{"compound": "monoclinic HfO2", "space_group": "P21/c", "system": "Pd on Hf's site, net spin 1 μB at charge -1 and 0 μB at charge -2, in a metastable form at charge -2", "method": "HSE", "remark": "a lower electronic state was found; the host also self-traps holes; such barriers missed their lab check, and real ones can be far lower", "classical thermal barrier for hole capture from the 1D configuration-coordinate model, starting charge state -2 [eV]": 1.42, "Marcus barrier for hole capture in charge state -2 [eV]": 1.18}